Calculated properties

Crystal, Symmetry, Theory, Re(ε) at 633 nm, "Optical dielectric constant (imaginary part, 633 nm)"
rhombohedral Sc₂MgRh₄In intermetallic, "R-3m, No. 166", r2SCAN, -4.7, 12